compound, space group, case, theory, remark, result
willemite-II Si3N4, I-43d, "neutral Si vacancy, 28-atom cell, Si-rich", PET-OMat-S (machine-learned potential), -, E_f 10.09 eV
NaAlSi, #129, "tin on the aluminum site, 1 in 8", DFT-r2SCAN, -, DOS near EF (about ±0.4 eV) 0.121 states/eV per atom
Cd3HgTe4, P-43m, -, Stillinger-Weber (force field), -, average volume per atom 33.9 Å³ per atom
MgPd₅P, #123, "copper on the magnesium site, 1 in 4", DFT (LDA), -, DOS near EF (about ±0.4 eV) 0.399 states/eV per atom
InAlP₂, -, "(112̄0) thin film, about 8 Å thick ({110} on the underlying cubic axes)", optB88-vdW, -, valence band maximum below the vacuum level 5.75 eV
Pb₄S₂SeTe (100), #12, 14.1 Å film, DFT-r2SCAN, -, surface energy per unit area 0.39 J/m^2
PtPdGe₂ (010), #31, 11.4 Å film, DFT (LDA), -, vacuum work function 4.90 eV
Sn₂GeSeTe₂ (112̄0), #156, 8.7 Å film, HSEsol, -, valence band maximum below the vacuum level 5.12 eV
Ga₂Al₂SiO₈, #12, -, MACE-MPA-0+D3(BJ) (machine-learned potential), -, formation enthalpy -2.71 eV atom⁻¹
MoPt2-type VNi₂ (010), -, 8.8 Å film, DFT (LDA), -, surface energy per unit area 3.71 J/m^2
TaMo₃, #166, "neutral tantalum-on-molybdenum antisite defect, 32-atom cell, Ta-rich", DFT-r2SCAN, doubtful: it includes the strain energy of another functional's geometry, E_f -0.23 eV
ZrSSe, #156, "2D sheet, 5 layers", rev-vdW-DF2, doubtful, valence band maximum below the vacuum level 5.82 eV